At the r2SCAN level, La$_4$NiPd in P4/mcc shows an electric field gradient (EFG) V$_{zz}$ at lanthanum nuclei of 12.7 ×10²¹ V/m², a quadrupole asymmetry parameter for lanthanum of 0.65, a La quadrupolar coupling constant C$_Q$ (absolute value) of 63.4 MHz, a La NQR frequency ν$_{NQR}$ (highest line) of 13.0 MHz, an electric field gradient (EFG) V$_{zz}$ at nickel nuclei of 0.41 ×10²¹ V/m² and a quadrupole asymmetry parameter for nickel of 0.00.
At the r2SCAN level, TiRhAs in Pnma shows an occupation n_3d per Ti atom of 2.9, a DOS-weighted average of E − E$_F$ over occupied Ti 3d states of -2.14 eV, an occupation n_4d per Rh atom of 8.3, a DOS-weighted average of E − E$_F$ over occupied Rh 4d states of -3.14 eV, an occupation n_4s per As atom of 1.5 and a DOS-weighted average of E − E$_F$ over occupied As 4s states of -12.63 eV.
According to r2SCAN, LiBaAgAs$_2$ in I$\bar{4}$m2 has an occupation n_4p per As atom of 4.3 and a DOS-weighted average of E − E$_F$ over occupied As 4p states of -3.08 eV.
At the HSE06 level, CaNiP₂O₇ in P1̄ shows a largest sphere-integrated Ni moment magnitude of 1.75 μ_B.
According to r2SCAN, Ni$_4$Ir$_2$GaSi in P$\bar{4}$m2 has a Ni 3d partial density of states at the Fermi level per eV per Ni atom of 1.18, an Ir 5d partial density of states at the Fermi level per eV per Ir atom of 0.80, a Ga 4s partial density of states at the Fermi level per eV per Ga atom of 0.029, a Ga 4p partial density of states at the Fermi level per eV per Ga atom of 0.18 and a Si 3p partial density of states at the Fermi level per eV per Si atom of 0.17.
According to HSE06, Rb$_2$PtUO$_6$ in Fm$\bar{3}$m has a calculated band gap of 2.72 eV.
In the lab, ZnFe2O4 (spinel, Fd-3m) shows a band gap of 1.92 eV. At the HSE06 level, ZFO (ZnFe$_2$O$_4$) in P3m1 shows a calculated band gap of 2.67 eV.
According to r2SCAN, YZr$_9$O$_{20}$ in P1 has an elastic stiffness constant C$_{44}$ of 74.8 GPa, an elastic stiffness constant C$_{55}$ of 81.7 GPa, an elastic stiffness constant C$_{66}$ of 95.6 GPa, an elastic stiffness constant C$_{14}$ of -1.1 GPa, an elastic stiffness constant C$_{15}$ of -16.2 GPa and an elastic stiffness constant C$_{16}$ of 25.1 GPa.